Calculations on In2Ga2As3P in C2 with HSE06 hybrid DFT yield an energy of mixing from InGaP2 and InGaAs2 in the I-42d structure of 3.353 meV/atom.